Calculated properties

formula & symmetry & system & theory & result \\
\hline
BaSrZr2O6 & Cmcm & +1.6% biaxial strain in the (001) plane, other dimensions held & r2SCAN meta-GGA & ⟨dNN⟩ 2.246 Å; distance from oxygen to the closest atom in its first coordination shell 2.104 Å; largest O–ligand distance in the first coordination shell 2.136 Å \\
CaSc₂S₄ & I4₁/amd & using the Lu₂CaS₄ cell parameters & DFT (PBE) & ⟨dNN⟩ 2.681 Å; average nearest-neighbor distance at the 6-coordinate Sc site 2.669 Å \\
VTa₂C₃ & P3̄m1 & -2.4% uniaxial deformation along [0001], cell otherwise fixed & DFT (PBE) & ⟨dNN⟩ 2.160 Å; distance from tantalum to the closest atom in its first coordination shell 2.182 Å; largest Ta–ligand distance in the first coordination shell 2.222 Å \\
Pt₄CoFe₃ & C2/m & +1% uniaxial deformation along [001], cell otherwise fixed & DFT (PBE) & ⟨dNN⟩ 2.681 Å; distance from platinum to the closest atom in its first coordination shell 2.673 Å; largest Pt–ligand distance in the first coordination shell 2.731 Å \\